{"formula": "hexagonal Co", "sg": "P6_3/mmc", "case": "random distribution of interstitial carbon, c = 6.2/100 per lattice site, FM starting guess", "xc": "DFT (PBEsol)", "mean size of an atom's magnetic moment [μB]": 1.38, "largest size of an atom's magnetic moment [μB]": 1.75}
{"formula": "Co80Si20 with an amorphous structure", "case": "melt-quenched, begun with parallel moments", "xc": "DFT (PBEsol)", "remark": "a learned potential made the glass", "mean size of an atom's magnetic moment [μB]": 0.94, "largest size of an atom's magnetic moment [μB]": 1.76}